Fr2YbF6 in P-62m | DFT (r2SCAN) | magnetic moment: 0.00 μB per atom
cubic F6MgZr | r2SCAN+SOC | conduction spin splitting coefficient α: 0.00 eV Å
4H-BaRhO3 in P63/mmc | DFT (r2SCAN) | magnetisation: 0.17 T | spin polarisation at Fermi level: -98 %
CsFeMo2O8 in #147 | r2SCAN+U shifted to the HSE06 gap | refractive index at long wavelengths: 1.89 | electronic permittivity: 3.57 | refractive index at 589 nm: 1.94 | birefringence at long wavelengths: 0.011 | birefringence at 589 nm: 0.008 | Abbe number: 22